Calculated properties

## 8H-silicon carbide, -1.6% biaxial strain in the (11-20) plane
HSE06 results
mean electron mass: 0.37 electron masses
expt.: unstrained SiC (α, P63mc): electron mass = 0.6 m_e (averaged effective mass)

## Hg3PI3 [Pm]
mBJ results
mean electron mass: 0.19 electron masses

## C8H10ClNO [P-1]
r²SCAN+D3(BJ) results
mean electron mass: 2.76 electron masses

## ordered K0.2Na0.8Br [Immm]
mBEEF results
mean electron mass: 0.37 electron masses

## NaLa2TlTe4 [P2/m]
PBEsol results
remark: doubtful
mean electron mass: 0.56 electron masses

## ordered Li0.5Na0.5TaO3 [Amm2]
PBEsol results
mean electron mass: 0.46 electron masses

## CO2 (carbon dioxide) [Pnma]
rVV10 results
mean electron mass: 0.75 electron masses

## ScGe3O6H3 [R3m]
GLLB-SC results
mean electron mass: 0.95 electron masses

## C24H16 [P21], at 4 GPa
LDA results
mean electron mass: 1.68 electron masses

## C8H4N2S2 [P2_1/c], at 2 GPa
rVV10 results
remark: doubtful
mean electron mass: 3.85 electron masses

## C7H4Br2O [P2_1/m]
LDA results
mean electron mass: 5.82 electron masses

## chalcopyrite silver gallium sulfide, +3.6% biaxial strain in the (100) plane
mBEEF results
mean electron mass: 0.19 electron masses

## Mg2Zn3S2Se3 [Imm2], +2% biaxial strain in the (010) plane, other dimensions held
PBEsol results
mean electron mass: 0.15 electron masses

## Rb2NaBi [P6_3/mmc]
r2SCAN results
mean electron mass: 0.10 electron masses

## La2PbI2 [R-3m], +1% biaxial strain in the (001) plane, other dimensions held
r²SCAN+rVV10 results
mean electron mass: 0.40 electron masses

## BaSi7P10 [P1]
PBEsol results
mean electron mass: 0.33 electron masses

## SrSnTi2O6 [R3]
HSE06 results
mean electron mass: 3.52 electron masses

## BaSbO3 [C2/m]
r2SCAN results
remark: doubtful
mean electron mass: 0.27 electron masses

## SrZrP2O8 [P-3m1]
BEEF-vdW results
mean electron mass: 0.90 electron masses

## Na2AuGaF6 [C2/m]
HLE17 results
mean electron mass: 0.89 electron masses

## Ni3ZnO7 [R-3], +1% biaxial strain in the (0001) plane
PBEsol results
mean electron mass: 2.62 electron masses

## ordered Mg0.2Cd0.8S0.6Te0.1Se0.3 [Pm], at 6 GPa
TASK results
mean electron mass: 0.22 electron masses

## CdTe (cadmium telluride) [R-3m]
M06-SX results
mean electron mass: 0.16 electron masses
expt.: CdTe (zincblende, F-43m): electron mass = 0.11 m_e (300 K)

## C12H8N2O4 [P-1], at 2 GPa
LDA results
mean electron mass: 0.88 electron masses